Calculated properties

PBE gives TiHf2C3(10-10) surface (P-3m1, No. 164) (11.1 Å film) a work function of 3.58 eV.
r2SCAN predicts that TlCu2Se2 (I4/mmm, No. 139) has a density of states within about 0.2 eV of the Fermi level of 0.451 states/eV per atom.
PBE gives Ga2TiHfAs2(100) surface (C2, No. 5) (8.9 Å film) a work function of 4.25 eV.
PET-OMAD-S (machine-learned potential) predicts that Al2GaSb3(100) surface (Imm2, No. 44) (8.7 Å film) has a surface energy of 0.57 J/m².